Computed values

## the reaction HCl* → Cl* + H* on Si-terminated CoSi2(111)
r²SCAN+rVV10//rev-vdW-DF2 results
remark: not checked against measurements
ΔrE for separately adsorbed species: -1.38 eV

## gas-phase electron-impact dissociative ionization e + OsBr4 → OsBr3⁺ + Br + 2e
B2GP-PLYP-D3(BJ)//ωB97X-D3(BJ) results
remark: not checked against measurements; a ground state's spin is unsure
thermodynamic threshold (T = 0 K): 11.03 eV

## β-Si3N4(0001) surface with 6.0 NH2 and 6.0 NH groups per nm², surface N atom (bonded to 2 H and Si, and to Ti of the adsorbate; donating 2 H bonds to N; level with the adsorbate-free surface's top heavy atom) beside intact adsorbed TiBr4, coverage 0.67 per nm²
PBEsol ΔSCF on r²SCAN+rVV10 geometries results
remark: its lab check passed, but had no case like this
N 1s core-electron binding energy (CEBE) from the adsorbate-free substrate's vacuum level on a scale anchored to one measured line: 402.62 eV
N 1s chemical shift referenced to the substrate's own N 1s line: 2.07 eV

## Ti-doped orthorhombic Pbcn HfO2 with 6.25% of cation sites doped, clamped to the polar phase's (001) plane at -2% biaxial strain, in its own lowest orientation, one quasi-random Hf30Ti2O64 cell
LDA results
remark: not checked against measurements
min(apc, bpc, cpc): 4.859 angstrom
pseudocubic lattice parameter bpc, with apc ≤ bpc ≤ cpc: 5.067 angstrom
maximum pseudocubic lattice parameter: 5.652 angstrom

## one Ru dopant at a first-layer Mo lattice site of the Mo(110) slab
r²SCAN+rVV10 on rescaled rev-vdW-DF2 geometries results
remark: the same calculation in rev-vdW-DF2 missed its lab check on pure metals
reaction energy ΔE for host + Ru(s) → Ru-substituted host + Mo(s): -0.01 eV
seg. energy (ref. like site at depth 4.4 Å, negative favors this site): -0.63 eV

## adsorbed Ru atom on the Al-terminated RuAl(100) surface precovered with 5.6 CH3/nm², 1.07 nm² cell
r²SCAN+rVV10//rev-vdW-DF2 results
remark: the same calculation in rev-vdW-DF2 missed its lab check on clean surfaces
E_f vs. bulk Ru: 1.15 eV
shift in adsorption energy vs. the clean surface (positive if weaker): -0.68 eV

## CH2OH dissociation into CH2 and OH on the Ni-terminated (100) surface of δ-Ni2Si (lattice axes b < a < c)
optB88-vdW//rev-vdW-DF2 results
remark: not checked against measurements
ΔrE for separately adsorbed species: -0.73 eV

## Ti(NO3)4 crystal, molecular crystal, space group P21/c, 4 formula units per primitive cell
rev-vdW-DF2 results
remark: this method missed its lab check on differences between like compounds; melting and decomposition are ignored; this functional's sublimation energies depend on the pseudopotentials
decadic logarithm of the saturation pressure p_sat in Pa at -50 °C: -0.9
decadic logarithm of the saturation pressure p_sat in Pa at 0 °C: 2.1
decadic logarithm of the saturation pressure p_sat in Pa at 25 °C: 3.3
decadic logarithm of the saturation pressure p_sat in Pa at 50 °C: 4.2
temperature at which the vapour pressure of the solid reaches 1 Torr: 273 K